First-principles data

| compound | symmetry | case | method | remark | result |
|---|---|---|---|---|---|
| bare W(110) slab | - | Cl atom (in ClMo; bonded to Mo, and to 2 W of the surface) of the adsorbed product of the step MoCl3* → MoCl2* + Cl* (earlier: MoCl5 dissociates at its bond to Cl, then the fragment gives Cl to the face), areal coverage of 0.88 per square nanometer | PBEsol ΔSCF on r²SCAN+rVV10 geometries | not checked against measurements; one Cl had left the Mo atom beforehand, which the equation doesn't show; the product may have lower forms | Cl 2p3/2 core-electron binding energy shift (ΔCEBE) relative to Cl bound to H in an isolated HCl molecule once the adsorbate-free substrate's work function is added -3.58 eV |
| cubic diamond (C) | - | Zn at an interstitial site (Znᵢ), q = -1, 1 unpaired spin, without phonon-carrier scattering | r²SCAN + T-matrix and Boltzmann transport | this method missed its lab check on dopants that give free carriers; leaves out scattering by the defect's spin or reorientation | defect density threshold for 10% suppression of κ_ph at T = 300 K 1e+18 cm^-3; defect density threshold for 50% suppression of κ_ph at T = 300 K 1.5e+19 cm^-3 |
| interstitial F at the Si-terminated CoSi₂(111) ∥ Ta-terminated WC-prototype TaN(0001) coincidence interface | - | areal solute density 1/0.86 nm⁻², commensurate 7:12 surface cells, θ = 10.9°, ε(TaN) = -2.2%, -2.2% | r²SCAN | not checked against measurements; an idealized interface, with no sites tried inside the TaN; the conductor would break within itself first | ΔE_FS of an interstitial solute, bulk CoSi₂ site to TaN fracture surface (negative if bound) -5.55 eV |
| thermal ALD of Ir on Ir(111) from Ir(EtCp)(CO)2, then O2 | - | doses: 10 Pa for 2 s then 100 Pa for 10 s, with 5 s purges | a mean-field microkinetic model on rev-vdW-DF2 (worse than guessing on published processes) | this model missed its lab check; the precursor already loosens a ligand as it lands; the model has no sink for the precursor's carbon, so any that stays limits growth; rests on which adsorbates are assumed to crowd each other; the precursor may go on decomposing, so the real window may end far lower; the film may be impure; near this end, may be a numerical spike; near this end, the outcome rests on a by-product's vapour pressure, which is very unsure | T_low of the atomic layer deposition window, scanned from 50 to 400 °C 325 °C |
| rutile TiO₂ supercell (8 formula units) with 1 Zr substituting for Ti | - | C2 phase, (001) thin film with -2% in-plane biaxial strain, axes as in undistorted rutile, a ≤ b | LDA | the same calculation in r2SCAN+rVV10 missed its lab check; functionals disagree on whether it's polar; the cell is polar, so this may be a frozen ferroelectric's response; r2SCAN+rVV10 missed a lab check of how strain shifts anatase's soft mode; undoped rutile TiO2 comes out much too soft | soft TO mode frequency for E ∥ a 50 cm⁻¹; soft-mode frequency along the b axis 50 cm⁻¹; soft-mode wavenumber along c 81 cm⁻¹; Δε_soft/ε_ion along a 0.42; soft-mode fraction of the ionic dielectric constant along b 0.42; c-axis soft-mode contribution normalized to the c-axis ionic dielectric constant 0.46 |
| amorphous In-Ga oxide (In:Ga = 1:1) | - | Ga atom (bonded to 5 O; 2.38 Å from the defect) at interstitial H (charge -1; as a hydroxyl; nearest metals Ga at 2.4 Å, Ga at 2.5 Å, Ga at 2.5 Å, Ga at 2.8 Å and In at 2.9 Å) | HSE06 on r²SCAN geometries | such values missed their lab check; a learned potential made the glass; it may ionize in a larger cell; metals trap two of the electrons, and in HSE06 such forms are almost never as stable as charge +1; includes a lasting rearrangement of the glass | gallium-71 quadrupolar coupling C_Q 16.4 MHz |
| reaction [Ru(H₂O)₆]³⁺ + C₂H₂O₂S²⁻ ⇌ [Ru(C₂H₂O₂S)(H₂O)₄]⁺ + 2 H₂O in aqueous solution | - | ligand, in any protonation state: thioglycolate | r²SCAN-D4/SMD//B3LYP-D4 with no outer waters | the same calculation in ωB97M-V/SMD missed its lab check; the method's mean absolute error on like measurements is 8.8 log units | base-10 logarithm of the binding constant K at 25 °C 53.6 |
| scission of the Si-N bond of Si(NH₂)₃-N(SiH₃)₂ (a Si3N4 model cluster) by HF₂⁻ in aqueous solution | - | associative attack at 1 molar etchant, with 3 more water molecules included explicitly | r²SCAN-D4/SMD//B3LYP-D4 | this method missed its lab check; probably overstates the barrier, as another protonated group would leave first; ωB97M-V's Si-N barriers are far below those from measured etch rates | maximum Gibbs energy rise from the reactants or any minimum to a later transition state at 25 °C 77.5 kJ/mol; log10 of the reaction rate per bond in 1/s from the Eyring equation at 25 °C with 1 M etchant -0.8 |
| amorphous In-Zn oxide (In:Zn = 1:1) | - | In atom (bonded to 5 O; 3.96 Å from the defect) at interstitial H (charge +1; as a hydroxyl; nearest metals In at 2.3 Å, Zn at 2.5 Å, In at 2.6 Å, In at 2.6 Å and In at 2.9 Å) | r²SCAN | such values missed their lab check, which had only other elements; a learned potential made the glass | ¹¹⁵In quadrupole coupling C_Q (eQV_zz/h) 177 MHz; EFG asymmetry parameter η 0.13 |
| orthorhombic TiSi₂ | Fddd, orthorhombic | C54 cell with b < a < c, [010] tension with full relaxation of lateral and shear stresses | r²SCAN | - | elastic strain energy per atom under a tensile strain of 1% 1.4 meV/atom; elastic strain energy per atom under a tensile strain of 2.5% 8.4 meV/atom; elastic strain energy per atom under a tensile strain of 5% 31.3 meV/atom; elastic strain energy per atom under a tensile strain of 7.5% 66.0 meV/atom; elastic strain energy per atom under a tensile strain of 10% 110.1 meV/atom; elastic strain energy per atom under a tensile strain of 12.5% 161.4 meV/atom |
| HCOOH* → HCOO* + H* on Mo(110) precovered with 10.7 O/nm² | - | A = 1.12 nm² | optB88-vdW//rev-vdW-DF2 | not checked against measurements; the layer rearranges into a lower form than its reference; the layer has a lower arrangement that the search missed | reaction energy relative to isolated adsorbed species, without coadsorbate interactions -1.07 eV |
| cubic ScAl | Pm-3m, cubic | Al-on-Sc antisite (Al_Sc) | RPBE + dilute-defect thermodynamics | not checked against measurements | Arrhenius formation energy at 300 °C at exact stoichiometry 1.04 eV; E_f^eff (300 °C, 0.2 at.% excess Al) 0.00 eV; E_f^eff (300 °C, 0.2 at.% excess Sc) 1.73 eV |
| Al/Ni-terminated NiAl(110) with adsorbed CO | - | - | detailed balance with unit sticking on optB88-vdW//rev-vdW-DF2 | the same calculation in rev-vdW-DF2 missed its lab check on binding energies | log10 of the thermal desorption rate constant k_des in s⁻¹ at 200 °C 3.2; log10 of the thermal desorption rate constant k_des in s⁻¹ at 300 °C 5.3; log10 of the thermal desorption rate constant k_des in s⁻¹ at 400 °C 6.8 |
| a-InGaZnO₄ at a low density of 4.75 g/cm³ | - | In atom (bonded to 4 O; to 5 O without the defect; 2.44 Å from the defect) at an O vacancy holding two H (charge 0; as two H on metals; the missing O was bonded to 2 In and 1 Ga; nearest metals Ga at 1.7 Å, In at 2.0 Å, In at 2.4 Å, Ga at 3.3 Å and Zn at 3.8 Å) | LAK on r²SCAN geometries | such values missed their lab check, which had only other elements; a learned potential made the glass | ¹¹⁵In quadrupole coupling C_Q (eQV_zz/h) -401 MHz |
| cubic indium arsenide | F$\bar{4}$3m | substitutional erbium on the indium site, neutral point defects, number density 1·10²⁰ cm⁻³ | r²SCAN + T-matrix and Boltzmann transport | this method missed its lab check; the host's gap nearly or wholly closes in this functional | phonon thermal conductivity at 300 K with mean free paths limited to 20 nm by boundary scattering 2.80 W m-1 K-1; phonon thermal conductivity at 300 K with mean free paths limited to 100 nm by boundary scattering 5.34 W m-1 K-1; phonon thermal conductivity at 300 K with mean free paths limited to 1000 nm by boundary scattering 9.22 W m-1 K-1 |
| an adlayer of CN on Si-terminated TiSi(210) (axes b < c < a) | - | 0.97 nm² cell | r²SCAN+rVV10//rev-vdW-DF2 | not checked against measurements | mean formation energy per adsorbate at 1.0 per nm², referenced to CH₄(g), NH₃(g) and H₂(g) 2.29 eV; mean formation energy per adsorbate at 2.1 per nm², referenced to CH₄(g), NH₃(g) and H₂(g) 2.37 eV; mean formation energy per adsorbate at 3.1 per nm², referenced to CH₄(g), NH₃(g) and H₂(g) 2.52 eV; mean formation energy per adsorbate at 4.1 per nm², referenced to CH₄(g), NH₃(g) and H₂(g) 2.60 eV; mean formation energy per adsorbate at 6.2 per nm², referenced to CH₄(g), NH₃(g) and H₂(g) 2.77 eV; mean formation energy per adsorbate at 8.2 per nm², referenced to CH₄(g), NH₃(g) and H₂(g) 2.93 eV |